First-principles data

DFT-r2SCAN gives CsNa<sub>2</sub>Bi in Fm-3m a V/N of 34 Å3/atom.

DFT-r2SCAN predicts that Y2Ni4AlGe3 in P-4m2 has a V/N of 16 Å3/atom.

PET-OMAD-S (machine-learned potential) gives V2Ru3Ge2 in R3m a V/N of 14 Å3/atom.

DFT-PBEsol gives LuMnRuSi<sub>2</sub> in I-4m2 a V/N of 15 Å3/atom.